We ran r²SCAN+rVV10 on Si-doped tetragonal HfO2 (P42/nmc) with 6.25% of the cation sites substituted (clamped to the polar phase's (001) plane at -2% biaxial strain, in its own lowest orientation, one quasi-random Hf30Si2O64 cell) (remark: the tetragonal cell is distorted, and is tetragonal only on average) and found that its density is 10.145 g/cm³ and its effective polar phonon frequency is 270 cm-1.

We ran HSE06 on r²SCAN+rVV10 geometries on N in place of O at the head-to-tail 90° domain wall on (011) in polar orthorhombic (Pca21) HfO2 (a twin that exchanges b and c, by the operation (a,c,b), charge -1, defect at (0.25, 0.75, 0.25) of the non-polar parent's cell, O site 3-fold in one domain and 4-fold in the other, one defect per 74 Å² of wall) (remark: not checked against measurements; the periodic cell distorts the wall's potential step; uncorrected for its images' field, which can attract the wall) and found that its size of its energy difference between the two domains is 0.384 eV.

We ran r²SCAN+rVV10 on the etch step ClF3(g) → Cl (on 3 Nb) + 3 F (each on 3 Nb) (ClF3 breaking its Cl-F bond) on adsorbate-free Nb(110) (1.23 nm² cell) and found that its zero-point correction to the reaction energy (from the separated reactants to the product) is -0.01 eV.

We ran DFT (r2SCAN) on an O atom (bonded to 2 In and 1 Ga; 3.80 Å from the defect) at an O vacancy (charge 0; the missing O was bonded to 1 In and 2 Ga; nearest metals Ga at 1.7 Å, In at 2.0 Å, Ga at 2.1 Å, Ga at 3.0 Å and Zn at 3.3 Å) in a-InGaZnO4 obtained at a quenching rate of 270 K ps⁻¹ (remark: such values missed their lab check; a learned potential made the glass) and found that its quadrupole coupling C_Q of ¹⁷O is 3.93 MHz and its field-gradient asymmetry η is 0.27.

When substitutional In complexed with substitutional Zn in diamond cubic silicon (charge 0, spin 1/2, about Cs symmetry, nucleus: Si with 3 Si at 2.32 to 2.36 Å and 1 In at 2.54 Å, 4.56 Å from the atom with the most spin, mean of 2 alike) is calculated with DD-PBE0 on HSE06 geometries (remark: the cell is far too small for this state), the net spin on the atom (in its Voronoi cell) is 0.041 electrons.

We ran r²SCAN+rVV10 on pyridine adsorbed on TiN(111), with a full layer of O in the places of the next N, and H on one O in three (coverage 1.08 per nm², intact) (remark: an idealized termination) and found that its net Bader charge on the adsorbate is 0.07 e and its work function change on adsorption is -0.63 eV.

When a 4-layer stack of H-MoTe2 in AbA BcB CaC AbA stacking (sites lettered from the bottom, anions in capitals, doped by two symmetric gates, carriers at 300 K, atoms held fixed, steps are vacuum above minus below, each extrapolated to the plane midway between the outermost atoms) is calculated with r²SCAN+rVV10 (remark: this method missed its lab check), the electrostatic potential step with 3×10¹³ holes per cm² is -17.6 mV, the electrostatic potential step with 1×10¹³ holes per cm² is -65.0 mV, the electrostatic potential step with 0.3×10¹³ holes per cm² is -122.4 mV, the electrostatic potential step with no carriers is -157.7 mV, the electrostatic potential step with 0.3×10¹³ electrons per cm² is -128.6 mV and the electrostatic potential step with 1×10¹³ electrons per cm² is -77.8 mV.

When tetragonal P42/nmc ZrO2 with La substituting 6.25% of the cation sites and F substituting 3.12% of the anion sites (stress-free, one quasi-random Zr30La2O62F2 cell) is calculated with DFT-PBEsol (remark: not checked against measurements), the mean optical permittivity is 5.46.

When a pair of neutral Rh and Au atoms in vacuum (lowest electronic state found, the interaction energy over the bare nuclei's repulsion) is calculated with scalar-relativistic r²SCAN (remark: not checked against measurements), the screening function (0.4 Å apart) is 0.0624, the screening function (0.45 Å apart) is 0.0488, the screening function (0.5 Å apart) is 0.0387, the screening function (0.6 Å apart) is 0.0254, the screening function (0.7 Å apart) is 0.0171 and the screening function (0.8 Å apart) is 0.0114.

We ran scalar-relativistic r²SCAN on the Fe + Fe system (two neutral atoms in free space) (lowest electronic state found, spin-unrestricted) and found that its net number of unpaired spins (1.3 Å apart) is 2, its net number of unpaired spins (1.4 Å apart) is 4, its net number of unpaired spins (1.5 Å apart) is 4, its net number of unpaired spins (1.6 Å apart) is 4, its net number of unpaired spins (1.8 Å apart) is 6 and its net number of unpaired spins (2 Å apart) is 8.

When gaseous ZrF4(NCMe)⁻ (doublet, anion of: (acetonitrile)tetrafluorozirconium) is calculated with ωB97X-D3(BJ), the Hirshfeld charge on the Zr atom is 0.77 e, the least positive Hirshfeld charge on one F atom is -0.36 e, the most positive Hirshfeld charge on one F atom is -0.33 e, the Hirshfeld charge on the acetonitrile ligand is -0.43 e, the Hirshfeld spin population on the Zr atom is 0.09 and the lowest Hirshfeld spin population on one F atom is 0.00.

When a vacancy of O in monoclinic HfO2 (space group P21/c) (charge -2, spin 1, on the O site with 4 Hf at a mean 2.20 Å, about C1 symmetry, nucleus: Hf with 6 O at 2.05 to 2.29 Å, 3.3 Å from the atom with the most spin) is calculated with DD-PBE0 on HSE06 geometries (remark: the ground state is unsure), the net spin on the atom (in its Voronoi cell) is 0.291 electrons.

When Ni2ZnGe (space group Fm-3m) (r2SCAN structure) is calculated with DFT (r2SCAN), the mean Fermi velocity is 7.09 ×10⁵ m/s.

When the jump of one solute Ni atom into a neighboring Ag vacancy in Ag (space group Fm-3m) (2.9 Å jump with fractional vector 0, 0.5, 0.5) is calculated with PBEsol + a wind-force scattering model (remark: the same calculation in r2SCAN missed its lab check; not relaxed in its magnetic state), the electron-wind coefficient K, the wind's effective charge times the resistivity (negative if pushed along the electron flow) (current along the jump) is -175 μΩ cm.

When the reaction N-H* + Hf(NMe2)4 → N-Hf(NMe2)3* + HNMe2 (Hf(NMe2)4 = tetrakis(dimethylamido)hafnium) at a full inhibitor layer of bis(dimethylamino)dimethylsilane (bound by SiMe2(NMe2)2 + H* → SiC4H12N* + C2H7N; 2.0 per nm²), less one molecule per cell, on β-Si3N4(0001) with 6.0 OH/nm² and 6.0 NH/nm² (1.50 nm² cell, gas at 10 Pa) is calculated with transition-state theory on optB88-vdW//r²SCAN+rVV10 (remark: not checked against measurements; an unconfirmed saddle; other bonds change too; the slab has a lower form; with estimated vibrations), the log10 of the net rate per site in s⁻¹, ignoring competing reactions (150 °C) is -10.6, the log10 of the net rate per site in s⁻¹, ignoring competing reactions (250 °C) is -8.4 and the log10 of the net rate per site in s⁻¹, ignoring competing reactions (350 °C) is -7.5.

We ran a mean-field microkinetic model on r²SCAN+rVV10//rev-vdW-DF2 (worse than guessing on published processes) on Mo3Si-on-Mo3Si(110) thermal ALD (Si-terminated starting surface, MoI4 pulse then SiH4 pulse) (doses: 10 Pa for 2 s then 100 Pa for 10 s, with 5 s purges) (remark: this model missed its lab check; growth from the precursor alone may be false; some by-products' volatility is assumed; no growth of Mo3Si; that may be false, as this functional puts deposition too far uphill) and found that its net Mo growth per cycle (100 °C) is 0.058 atoms/nm² and its net Si growth per cycle (100 °C) is 0.12 atoms/nm².

When a Ga atom (bonded to 4 O; 3.37 Å from the defect) at interstitial H (charge +1; as a hydroxyl; nearest metals Zn at 2.4 Å, In at 2.7 Å, In at 2.7 Å, In at 2.7 Å and Ga at 3.4 Å) in amorphous In-Ga-Zn oxide (In:Ga:Zn = 3:1:2) is calculated with HSE06 on r²SCAN geometries (remark: such values missed their lab check; a learned potential made the glass), the quadrupole coupling C_Q of ⁷¹Ga is -13.4 MHz.

When the reaction 23/2 NiAl(s) + Ni(Me-amd)2(g) → 5/2 Ni5Al3(s) + 4 AlN(s) + 7/2 C(s) + 9/2 CH4(g) (Me-amd: N,N'-dimethylacetamidinate) is calculated with rev-vdW-DF2 (remark: this method missed its lab check, putting depositions too far uphill), the electronic reaction energy is -12.30 eV, the reaction free energy with each gas at 1 bar (200 °C) is -13.90 eV, the reaction free energy with each gas at 1 bar (300 °C) is -14.15 eV and the reaction free energy with each gas at 1 bar (400 °C) is -14.40 eV.

We ran HSE06 ΔSCF on r²SCAN geometries on a Ga atom (with a share of the trapped electrons; neighbours O at 1.86 and 1.94 Å; H at 2.15 Å; nearest metal Zn at 2.40 Å; 2.15 Å from the defect) at an O vacancy holding one H (charge -1; as H on metal; the missing O was bonded to 3 Ga; nearest metals Ga at 1.8 Å, Ga at 2.2 Å, Ga at 2.4 Å, Ga at 2.8 Å and Zn at 3.2 Å) in amorphous oxide with a metal composition of In:Ga:Zn = 1:4:1 (remark: not checked against measurements; a learned potential made the glass; it may ionize in a larger cell; metals trap two of the electrons, and in HSE06 such forms are almost never as stable as charge +1; without the cell's charged background, about 0.2 eV higher per unit of positive charge) and found that its core-level Ga 2p binding-energy shift (relative to its element's mean in the defect-free film) is -0.86 eV.

When the TS for inward diffusion of H at Ru(0001) (the most weakly bound atom of an adsorbed layer of 15.7 H atoms/nm² (9 per cell), with the others left on the surface, between its most stable site up to 2.15 Å deep and that 2.15 to 4.3 Å deep) is calculated with rev-vdW-DF2, the vibrational frequency of H in the fixed host (lower of two modes across the path) is 1754 cm⁻¹ and the vibrational frequency of H in the fixed host (higher of two modes across the path) is 1758 cm⁻¹.

We ran B3LYP-D4/C-PCM on the second intermediate in the aqueous cleavage of the Si-N bond of Si(NHSiH3)2F-NHSiH3 (a cluster model of silicon nitride) by water (3 further explicit waters, in pure water, associative path; at this point: adduct) and found that its Si-N distance (bond to the leaving group) is 1.997 Å, its Si-O distance (new bond) is 1.691 Å and its angle between the new bond and the bond to the leaving group is 85 degrees.

We ran DD-RSH-CAM on Mg at an interstitial site in ζ-niobia (remark: a lower state may be missing; a further charge may be stable; this method missed its lab check) and found that its highest stable charge is 2 e and its lowest stable charge is 0.00 e.

We ran detailed balance with unit sticking on r²SCAN+rVV10//rev-vdW-DF2 on SiBr2I2 on Si-terminated h-MoSi2(10-11) (remark: the same calculation in rev-vdW-DF2 missed its lab check on binding energies) and found that its log10 of the desorption rate constant in s⁻¹ (200 °C) is 11.0, its log10 of the desorption rate constant in s⁻¹ (300 °C) is 12.0 and its log10 of the desorption rate constant in s⁻¹ (400 °C) is 12.8.

When the reaction Si-N + CH3OH → Si-OCH3 + H-N of one molecule with one Si-N bond in amorphous SiCN:H with a hydrogen content of 39 at.% (simulation cell Si36N22C28H54) (at one 1.79 Å bond picked for a low product, with the attacked Si bonded to 4 N, and the leaving N to 3 Si at angles of 112° and 127° to the bond) is calculated with PBE0-D3(BJ) on r²SCAN+rVV10 geometries (remark: not checked against measurements; the glass is a bond-switching model), the energy of the molecule beside the bond before it reacts (relative to the free gas and the empty glass) is -0.50 eV.